DFT results

| crystal | symmetry | case | functional | remark | defect formation energy [eV] |
|---|---|---|---|---|---|
| Na3Ca2TaO6 | #70 | neutral calcium monovacancy, 24-atom host supercell, chemical potentials taken from the elemental phases | r2SCAN+rVV10 | - | 9.6 |
| InAl3P2As2 | #115 | neutral aluminum monovacancy (next to 4 P), 32-atom host supercell, chemical potentials taken from the elemental phases | hybrid DFT (HSE06) | doubtful: it includes the strain energy of another functional's geometry | 5.7 |
| Cd5Se2Te3 | #44 | neutral tellurium monovacancy (site 2 of 2), 30-atom host supercell, chemical potentials taken from the elemental phases | rev-vdW-DF2 | doubtful: it includes the strain energy of another functional's geometry | 2.3 |
| LaLuCu2O2Se2 | #99 | neutral oxygen monovacancy, 32-atom host supercell, chemical potentials taken from the elemental phases | DFT (r2SCAN) | - | 6.6 |